| crystal | space group | case | lab value | theory | remark | result |
|---|---|---|---|---|---|---|
| 2H-NbTe₂ | - | - | NbTe2 (C2/m): band gap = 0 eV (a metal, no gap) | DFT-LDA | - | calculated band gap 0.00 eV |
| Co3 Nb1 Te4 | #215 | - | - | GGA-PBEsol | - | volume 21.8 Å³ per atom |
| Pb4 S1 Se1 Te2 | #44 | - | - | GFN1-xTB (tight binding) | - | energy relative to the P4/mmm order -31.95 meV/atom |
| Ba2 Se1 Te1 | #123 | - | - | DFT-LDA | - | calculated smallest direct gap 0.566 eV |
| Co1 In1 Ni2 Sb1 | #187 | ε_[11̄00] = +0.75%, uniaxial | - | GGA-PBEsol | - | density of states within about 0.2 eV of the Fermi level 0.883 states/eV per atom; energy relative to the unstrained cell 0.347 meV/atom; uniaxial stress, positive in tension 0.997 GPa |
| Co3 Ga1 | #63 | FM ordering | - | HISS | - | calculated band gap 0.00 eV |
| Mg1 Pb1 Se2 Sn3 Te3 | #38 | -1% isotropic strain within the (001) plane | - | PET-OMat-S (machine-learned potential) | - | volume 30.1 Å³ per atom |
| Cl1 Cr1 S1 | #59 | +1% isotropic strain within the (001) plane | - | HSE | - | largest spin moment on one atom 2.844 μB |
| Co1 N1 | #216 | +2% isotropic strain within the (110) plane | - | r²SCAN | - | volume 9.5 Å³ per atom |
| La2HfN2S2 | I4/mmm | - | - | B3PW91 | - | calculated band gap 2.19 eV |
| Cu1 Ni1 Ru1 | #44 | pressurized to 10 GPa | - | r²SCAN | - | density of states within about 0.2 eV of the Fermi level 1.310 states/eV per atom; mean Fermi velocity 2.217 10⁵ m/s |
| S1 Se1 Si1 | #14 | +2% [001] uniaxial strain, lateral dimensions fixed | - | GLLB-SC | - | mean electron effective mass 0.82 electron masses |
| Ga2 N5 Sc2 Y1 | #160 | at the lattice parameters of YSc₂In₂N₅ | - | r²SCAN | - | calculated band gap 0.98 eV |
| Ag | #225 | +0.75% isotropic strain within the (110) plane | - | r²SCAN | - | density of states within about 0.2 eV of the Fermi level 0.259 states/eV per atom; mean Fermi velocity 14.70 10⁵ m/s; energy relative to the unstrained cell 0.726 meV/atom; mean in-plane stress, positive in tension 1.081 GPa |
| Cu1 Lu3 O6 | #2 | ε_[010] = +1.5%, uniaxial | - | MACE-MPA-0 (machine-learned potential) | - | volume 12.4 Å³ per atom |
| Co2 Fe1 Mn1 Ni1 | #42 | +1.2% isotropic strain within the (001) plane | - | SevenNet-0 (machine-learned potential) | doubtful: it relaxed to a cell whose proportions differ from the given one's by over 8% | energy relative to the unstrained cell 5.278 meV/atom; mean in-plane stress, positive in tension 5.951 GPa |